mBEEF run on SnFe8Ta3 [R3m] finished: density of states within about 0.4 eV of the Fermi energy = 0.766 states/eV per atom, DOS spin polarization near EF = -15.81 %, maximum spin magnetic moment on a single atom = 2.007 μB